Calculated properties

According to r²SCAN molecular dynamics, one impact of a neutral 25 eV Ar atom on initially bare TiN(100), after 11.2 exchanges per nm² of N for 2 O (incident along the normal, on a line that passes 1.72 Å from O 0.4 Å above the top and 1.61 Å from O 0.2 Å above the top, slab at 0 K, depths below the host's highest atom, negative above it) (remark: one trajectory, not a mean) has a depth of the projectile (at 1.2 fs) of -3.56 Å, a depth of the projectile (at 7.1 fs) of -2.91 Å, a depth of the projectile (at 13 fs) of -2.27 Å, a depth of the projectile (at 19 fs) of -1.63 Å, a depth of the projectile (at 26.6 fs) of -0.93 Å and a depth of the projectile (at 29.4 fs) of -0.75 Å.

According to r²SCAN molecular dynamics, one impact of a neutral 75 eV Ar atom on F-terminated Si(100)-(2×1) (one F per dimer atom) (incident along the normal, aimed at a point 0.1 Å from the highest atom, which is F, on a line that passes 0.11 Å from F 1.5 Å above the top and 0.60 Å from Si at the top, slab at 0 K, depths below the host's highest atom, negative above it) (remark: the slab is thin for this impact; one trajectory, not a mean) has a depth of the projectile (at 0.7 fs) of -4.74 Å, a depth of the projectile (at 4.1 fs) of -4.09 Å, a depth of the projectile (at 7.5 fs) of -3.44 Å, a depth of the projectile (at 11.1 fs) of -2.79 Å, a depth of the projectile (at 14.5 fs) of -2.30 Å and a depth of the projectile (at 16.4 fs) of -2.11 Å.

According to r²SCAN molecular dynamics, one impact of a neutral 50 eV Ar atom on reconstructed bare β-Si3N4(0001) (incident along the normal, aimed at a point 0.1 Å from the middle of the widest gap between the top atoms, on a line that passes 0.24 Å from N 1.7 Å below the top and 1.54 Å from Si 1.9 Å below the top, slab at 0 K, depths below the host's highest atom, negative above it) (remark: the slab is thin for this impact; one trajectory, not a mean) has a depth of the projectile (at 0.8 fs) of -1.67 Å, a depth of the projectile (at 5 fs) of -1.02 Å, a depth of the projectile (at 9.2 fs) of -0.37 Å, a depth of the projectile (at 13.7 fs) of 0.27 Å, a depth of the projectile (at 19.3 fs) of 0.90 Å and a depth of the projectile (at 27.8 fs) of 1.55 Å.